{"formula": "scheelite-type silver perrhenate", "case": "start: r²SCAN", "xc": "G0W0 from r²SCAN", "least direct gap by G0W0 from r2SCAN [eV]": 4.24, "excess of the least direct gap over the band gap by G0W0 from r2SCAN [eV]": 0.14}
{"formula": "RbF3", "sg": "R-3m", "xc": "G0W0 from r²SCAN", "least direct gap by G0W0 from r2SCAN [eV]": 7.47, "excess of the least direct gap over the band gap by G0W0 from r2SCAN [eV]": 0.06}
{"formula": "CsAuO₂", "sg": "#63", "case": "start: r²SCAN", "xc": "G0W0 from r²SCAN", "least direct gap by G0W0 from r2SCAN [eV]": 4.38, "excess of the least direct gap over the band gap by G0W0 from r2SCAN [eV]": 0.35}
{"formula": "LiSrAgTe₂", "sg": "#156", "case": "start: r²SCAN", "xc": "G0W0 from r²SCAN", "least direct gap by G0W0 from r2SCAN [eV]": 2.59, "excess of the least direct gap over the band gap by G0W0 from r2SCAN [eV]": 0.00}